{"formula": "hydroxylated MgO(111) at a bridging OH density of 13.1 nm⁻²", "case": "reaction O-Mg(C5H5)* + O3 → O-Mg(C5H5O3)* (oxidant's insertion; following O-H* + MgCp2 → O-Mg(C5H5)* + CpH; the grafted Mg is bonded to one O and two OH of the surface), lateral cell area of 0.91 nm²", "xc": "r2SCAN+rVV10", "length of the new C-O bond in the product (shorter of two) [Å]": 1.43, "length of the new C-O bond in the product (longer of two) [Å]": 1.44}